Within EAM (force field), MgCu3 [Pmmn] (remark: doubtful: it relaxed to a cell whose proportions differ from the given one's by over 8%) is found to have a Voigt–Reuss–Hill shear modulus of 24.56 GPa, a Hill-averaged Young's modulus of 68.37 GPa, a polycrystalline Poisson's ratio ν (Hill average) of 0.392, a longitudinal acoustic velocity (polycrystalline average) of 4.804 km/s, a transverse sound velocity vt of the polycrystalline aggregate of 2.027 km/s and a Debye temperature ΘD from the average sound velocity of 277.1 K.
NbPt6Sn [P4/mmm] was studied in MACE-MPA-0 (machine-learned potential), where its Voigt–Reuss–Hill shear modulus equals 60.44 GPa, its Hill-averaged Young's modulus equals 165.5 GPa, its elastic stiffness constant C11 equals 301.5 GPa, its elastic stiffness constant C12 equals 175.6 GPa, its elastic stiffness constant C13 equals 169.8 GPa and its elastic stiffness constant C33 equals 271.8 GPa.
Within PET-OMat-S (machine-learned potential), TbPtAs [F-43m] is found to have a Voigt–Reuss–Hill shear modulus of 37.94 GPa, a Hill-averaged Young's modulus of 101.4 GPa, an elastic stiffness constant C11 of 149.2 GPa, an elastic stiffness constant C12 of 80.21 GPa, an elastic stiffness constant C44 of 40.42 GPa and a polycrystalline Poisson's ratio ν (Hill average) of 0.336.
Within MEAM (force field), Cr6CoNi [P-6m2] is found to have a Voigt–Reuss–Hill shear modulus of 38.09 GPa, a Hill-averaged Young's modulus of 107.0 GPa, an elastic stiffness constant C11 of 253.8 GPa, an elastic stiffness constant C12 of 173.0 GPa, an elastic stiffness constant C13 of 141.0 GPa and an elastic stiffness constant C33 of 278.1 GPa.
Rb3Nb2S11 [C2/c] was studied in PET-OMAD-S (machine-learned potential), where its Voigt–Reuss–Hill shear modulus equals 6.31 GPa, its Hill-averaged Young's modulus equals 16.09 GPa, its polycrystalline Poisson's ratio ν (Hill average) equals 0.275, its longitudinal acoustic velocity (polycrystalline average) equals 2.604 km/s, its transverse sound velocity vt of the polycrystalline aggregate equals 1.450 km/s and its Debye temperature ΘD from the average sound velocity equals 159.2 K.
Within PET-MAD-S 1.6 (machine-learned potential), Ag3Al5 [Cm] is found to have a Voigt–Reuss–Hill shear modulus of 32.78 GPa, a Hill-averaged Young's modulus of 87.66 GPa, a polycrystalline Poisson's ratio ν (Hill average) of 0.337, a longitudinal acoustic velocity (polycrystalline average) of 4.787 km/s, a transverse sound velocity vt of the polycrystalline aggregate of 2.373 km/s and a Debye temperature ΘD from the average sound velocity of 312.4 K.
Within MACE-MPA-0 (machine-learned potential), Mn4PdFe [Amm2] is found to have a Voigt–Reuss–Hill shear modulus of 58.53 GPa, a Hill-averaged Young's modulus of 148.2 GPa, a polycrystalline Poisson's ratio ν (Hill average) of 0.266, a longitudinal acoustic velocity (polycrystalline average) of 4.593 km/s, a transverse sound velocity vt of the polycrystalline aggregate of 2.595 km/s and a Debye temperature ΘD from the average sound velocity of 373.6 K.
CaAt2 [P-3m1] was studied in r2SCAN+D3(BJ), where its Voigt–Reuss–Hill shear modulus equals 7.36 GPa, its Hill-averaged Young's modulus equals 18.64 GPa, its elastic stiffness constant C11 equals 29.91 GPa, its elastic stiffness constant C12 equals 8.28 GPa and its elastic stiffness constant C13 equals 6.91 GPa.